When MeNH2 adsorbed on bare Rh(111) (coverage 1.01 per nm², intact) is calculated with RPBE, the shortest N(adsorbate)-Rh(surface) bond length is 2.20 Å.